DFT results

Q: What does PBEsol give for a sheet of NdLaTe6?
A: The density of states within about 0.4 eV of the Fermi level is 0.939 states/eV per atom, the spin polarisation near the Fermi level is 61.71 % and the largest spin moment on one atom is 3.147 μB.